First-principles data

[DFT-r2SCAN] Zr2RuZn (space group P4/mmm, No. 123), 99Ru Mössbauer spectrum: isomer shift against Ru metal (Ru) = 0.03 mm/s, quadrupole coupling (Ru) = -0.12 mm/s, field gradient Vzz (Ru) = -1.57 ×10²¹ V/m², field gradient's asymmetry (Ru) = 0.00
[r2SCAN+rVV10] Ba2RuZnN (space group P4/mmm, No. 123), 99Ru Mössbauer spectrum: isomer shift against Ru metal (Ru) = 0.02 mm/s, quadrupole coupling (Ru) = -1.71 mm/s, field gradient Vzz (Ru) = -22.1 ×10²¹ V/m², field gradient's asymmetry (Ru) = 0.00
[DFT-r2SCAN] Nb2VRu (space group P4/mmm, No. 123), 99Ru Mössbauer spectrum: isomer shift against Ru metal (Ru) = 0.04 mm/s, quadrupole coupling (Ru) = -0.30 mm/s, field gradient Vzz (Ru) = -3.91 ×10²¹ V/m², field gradient's asymmetry (Ru) = 0.00
[DFT-r2SCAN] VMn2Ru (space group F-43m), 99Ru Mössbauer spectrum: isomer shift against Ru metal (Ru) = 0.04 mm/s, quadrupole coupling (Ru) = 0.00 mm/s
[r2SCAN+rVV10] TlAg2RuCl8 (space group P2/m, No. 10), 99Ru Mössbauer spectrum: isomer shift against Ru metal (Ru) = -0.61 mm/s, quadrupole coupling (Ru) = -1.19 mm/s, field gradient Vzz (Ru) = -15.3 ×10²¹ V/m², field gradient's asymmetry (Ru) = 0.72
[DFT-r2SCAN] SrRuSn2 (space group P2_1/m, No. 11), 99Ru Mössbauer spectrum: isomer shift against Ru metal (Ru) = -0.54 mm/s, quadrupole coupling (Ru) = -0.23 mm/s, field gradient Vzz (Ru) = -2.95 ×10²¹ V/m², field gradient's asymmetry (Ru) = 0.57
[DFT-r2SCAN] RuRh3In4 (space group P4/mmm, No. 123), 99Ru Mössbauer spectrum: isomer shift against Ru metal (Ru) = -0.80 mm/s, quadrupole coupling (Ru) = 0.23 mm/s, field gradient Vzz (Ru) = 2.97 ×10²¹ V/m², field gradient's asymmetry (Ru) = 0.00
[DFT-r2SCAN] NiRuSn4 (space group I4/mcm), 99Ru Mössbauer spectrum: isomer shift against Ru metal (Ru) = -0.60 mm/s, quadrupole coupling (Ru) = 0.22 mm/s, field gradient Vzz (Ru) = 2.83 ×10²¹ V/m², field gradient's asymmetry (Ru) = 0.00